{"compound": "LaSi₄C₄", "space_group": "P-6m2", "method": "WC", "DOS near E_F (about ±0.2 eV) [states/eV per atom]": 0.357}
{"compound": "Mn₄VPtC₂", "space_group": "Immm", "method": "optB88-vdW", "DOS near E_F (about ±0.2 eV) [states/eV per atom]": 1.037}
{"compound": "CoPd₂PtTe₆", "space_group": "R-3", "system": "at 0.5 GPa", "method": "DFT-r2SCAN", "remark": "doubtful", "DOS near E_F (about ±0.2 eV) [states/eV per atom]": 0.463}
{"compound": "MgCoIrSn", "space_group": "F-43m", "method": "M06-SX", "DOS near E_F (about ±0.2 eV) [states/eV per atom]": 0.311, "electron spin polarization in an energy window around E_F [%]": 3.67, "highest spin magnetic moment among all atomic sites [Bohr magnetons]": 1.805}
{"compound": "RuIr", "space_group": "P-3m1", "system": "(0001) biaxial strain, ε = -1%", "method": "SCAN", "remark": "doubtful: the average over energy may be far from the value at the Fermi level itself, and can even change the other way", "DOS near E_F (about ±0.2 eV) [states/eV per atom]": 0.785}
{"compound": "SrNi₂Pb₂", "space_group": "I4/mmm", "method": "DFT-HSE06", "DOS near E_F (about ±0.2 eV) [states/eV per atom]": 0.458}
{"compound": "TaPtSe₂Te₂", "space_group": "P-3m1", "method": "DFT-HSE06", "DOS near E_F (about ±0.2 eV) [states/eV per atom]": 0.323}
{"compound": "Ta2Ti3C2N3", "space_group": "P3m1", "method": "vdW-DF3-opt2", "DOS near E_F (about ±0.2 eV) [states/eV per atom]": 0.810}
{"compound": "SrHfSb", "space_group": "I4/mmm", "method": "optB86b-vdW", "DOS near E_F (about ±0.2 eV) [states/eV per atom]": 0.891}
{"compound": "Pd₅AuBi", "space_group": "P4/mmm", "method": "SCAN", "DOS near E_F (about ±0.2 eV) [states/eV per atom]": 0.637}
{"compound": "AuInO₂", "space_group": "P6₃/mmc", "method": "optPBE-vdW", "DOS near E_F (about ±0.2 eV) [states/eV per atom]": 0.207}
{"compound": "In₂NAs", "space_group": "P3m1", "method": "DFT-r2SCAN", "DOS near E_F (about ±0.2 eV) [states/eV per atom]": 0.228}